{"formula": "RuO4", "sg": "C2/c", "xc": "DD-PBE0", "calculated Eg (direct) [eV]": 5.598}
{"formula": "LiAgSO4", "sg": "I-4", "xc": "MACE-MPA-0 (machine-learned potential)", "remark": "without LO-TO splitting", "highest-frequency Γ mode without LO–TO splitting [cm⁻¹]": 1010}